Computed values

Formula; Space group; System; Theory; Remark; a_iso(²⁷Al) [MHz]; ²⁷Al dipolar hyperfine coupling b (A∥ = a_iso + 2b) [MHz]
wurtzite aluminum nitride; -; substitutional Ge on the Al site neighboring a missing Al atom, charge +1, spin 3/2, about Cs symmetry, nucleus: Al with 4 N at 1.87 to 1.90 Å, 4.61 Å from the atom with the most spin; DD-PBE0 on HSE06 geometries; the isotropic part lacks core polarization; -9.34; 0.32
alpha-Al2O3; R-3c; C on O's site next to La on Al's site, charge -1, spin 1/2, about C1 symmetry, nucleus: Al with 5 O at 1.89 to 2.04 Å and 1 C at 1.96 Å, 1.96 Å from the atom with the most spin; DD-PBE0 on HSE06 geometries; the isotropic part lacks core polarization; -26.1; 1.86